Simulation summary

crystal & space group & case & method & remark & result \\
\hline
AuTe2Cl & Cmcm & r2SCAN structure, axes a < c < b & r2SCAN + SOC & without dispersion, so weakly bound layers or chains may lie too far apart; its Fermi surface is small, so slight doping could change this greatly & product ρλ of resistivity and mean free path (constant mean free path, along a) 110 ×10⁻¹⁶ Ω m²; product ρλ of resistivity and mean free path (constant mean free path, along b) 3090 ×10⁻¹⁶ Ω m²; product ρλ of resistivity and mean free path (constant mean free path, along c) 138 ×10⁻¹⁶ Ω m²; product ρλ of resistivity and mean free path (constant mean free path, from the conductivity's mean over directions) 180 ×10⁻¹⁶ Ω m² \\
the aqueous cleavage of the Hf-O bond of Hf(OH)3-OY(OH)2(H2O) (a cluster model of doped or mixed HfO2) by HCl & - & 3 further explicit waters, etchant at 1 mol/L, its parts already together, a path on which the metal first binds the new group & ωB97M-V/C-PCM//B3LYP-D4 & this method missed its lab check; the metal has fewer neighbors than in many solids, so may react far more easily than its film; the metal may hold too few waters; ωB97M-V's barriers on metals are below measured ones; forms with a further bridge, which can be much lower, were left out & Gibbs energy barrier at 25 °C (largest rise from the reactants or any minimum reached first) 87.6 kJ/mol; log10 of the Eyring rate per bond in s⁻¹ (25 °C, 1 mol/L of preassociated etchant) -2.6 \\
amorphous Al2O3 with 7.2 OH per nm² & - & reaction MoCl5 → MoCl4* + Cl* at a full inhibitor layer of dichlorodimethylsilane (bound by SiMe2Cl2 + H* → SiC2H6Cl* + HCl; 3.6 per nm²), less one molecule per cell,, 1.11 nm² cell & optB88-vdW//r2SCAN+rVV10 & not checked against measurements; in the adsorbed product the ligand only bridges to the surface; one patch of a glass that a learned potential made; the slab has a lower form & reaction energy (from the separated reactants to the adsorbed products) -0.29 eV \\
Ru/Nb(100) (single adatom) & - & - & transition-state theory on RPBE with r2SCAN+rVV10's prefactor & the same calculation in r2SCAN+rVV10 missed its lab check on barriers; the prefactor is assumed, and may be tenfold off & rate per path of exchange with a surface atom (25 °C) 7.9e-18 s⁻¹; rate per path of exchange with a surface atom (100 °C) 7.3e-12 s⁻¹; rate per path of exchange with a surface atom (250 °C) 4.6e-05 s⁻¹; rate per path of exchange with a surface atom (400 °C) 0.27 s⁻¹ \\
amorphous Si3N4 with 4.3 NH2 and 4.3 NH per nm² & - & etch step (*N)3Si(NH2) + HF(g) + H2O(g) → (*N)2SiF(NH2) + *NH + H2O(g) (HF breaking the Si-N back bond, with H2O as the proton's relay), at the Si that starts bonded to N at 1.73, N at 1.73, N at 1.79 and N at 1.79 Å, whose 1.79 Å bond breaks, 1.16 nm² cell & transition-state theory on rev-vdW-DF2//r2SCAN+rVV10 & r2SCAN+rVV10 missed its lab check on barriers; a higher saddle may lie on the way; a lower path may exist; its edge-sharing tetrahedra may be unusually reactive; one patch of a glass that a learned potential made; one site of one small amorphous model; the surface is metastable, as it has a lower form & log10 of the rate constant of crossing the barrier in s⁻¹ (from the adsorbed state, 25 °C) -8.9; log10 of the rate constant of crossing the barrier in s⁻¹ (from the adsorbed state, 250 °C) 0.6; log10 of the rate constant of crossing the barrier in s⁻¹ (from the adsorbed state, 600 °C) 5.8 \\
amorphous-phase InGaZnO$_{4}$ & - & O atom (bonded to 1 In, 1 Ga and 1 Zn; 2.78 Å from the defect) at interstitial H (charge -1; as a hydroxyl; nearest metals Ga at 2.2 Å, Ga at 2.5 Å, Ga at 2.7 Å, Zn at 2.8 Å and In at 3.0 Å) & DFT (r2SCAN) & such values missed their lab check; a learned potential made the glass; metals trap two of the electrons, and in HSE06 such forms are almost never as stable as charge +1; includes a lasting rearrangement of the glass; the sign means little, as η is near 1 & quadrupole coupling C_Q of ¹⁷O -3.92 MHz; field-gradient asymmetry η 0.94 \\
gaseous Si(NH2)(OMe) & - & name: amido(methoxo)silicon & ωB97M-V without VV10//ωB97X-D3(BJ) & not checked against measurements & mean static electronic polarizability 8.72 Å³ \\
cobalt–ligand bond scission Co(CH$_{3}$NC(CH$_{3}$)NCH$_{2}$)* → Co* + CH$_{3}$NC(CH$_{3}$)NCH$_{2}$* on Al/Co-terminated CoAl(110) & - & - & rev-vdW-DF2 & this method puts whole depositions too far uphill; the program warned about an electronic state & reaction energy (each species adsorbed separately) 0.04 eV \\
amorphous SiO$_{2}$ surface with 4.1 OH groups per nm² & - & band of the Si-O stretch of OH bonded to Si (mixed with the motion of the slab's own bonds; the lower in wavenumber of 2 such; one mode per cell) at the reacting site before the step O-H* + SiHCl3 → O-SiHCl2* + HCl, 1.5 nm² per periodic cell & r2SCAN+rVV10 & one small patch, and a learned potential made the glass & mean length of the stretching bonds 1.633 Å; Cartesian force constant between the bond's two atoms (along the bond) 25.9 eV/Å² \\
Si$_{22}$C$_{22}$O$_{33}$H$_{66}$ supercell representing low-k OSG (SiCOH) with one terminal methyl per Si & - & reaction Si-CH3 + HF → Si-F + CH4 of one molecule with one Si-CH3 bond, for one representative 1.84 Å Si–C bond, attacked Si coordinated by 3 O and 1 C, leaving C by 3 H and 1 Si, at 110°, 111° and 113° to the breaking bond & PBE0-D3(BJ) on r2SCAN+rVV10 geometries & barely checked against measurements; the glass is a bond-switching model; probably about 0.2 eV too low, to judge by coupled cluster on molecules & transition-state energy (relative to the free gas and the empty glass) 1.63 eV; activation barrier (from the molecule's lowest state beside the bond) 2.10 eV \\
C & Fd-3m, no. 227 & Zn$_\text{i}$, [defect] = 1×10²⁰ cm⁻³, q = +2, ignoring scattering from mobile carriers & PBEsol (partly with r2SCAN force constants) + T-matrix and Boltzmann transport & the same calculation in r2SCAN missed its lab check on dopants that give free carriers; may not be converged in the phonon mesh; from a small supercell, whose images affect the defect strongly & lattice thermal conductivity at 300 K (with only the defect's force-constant change, as if it had no mass) 393 W/(m K) \\
the reaction SiClCH3* → CH3* + SiCl* on Ru(0001) & - & - & rev-vdW-DF2 & this method missed its lab check & activation barrier from the adsorbed reactant 0.69 eV \\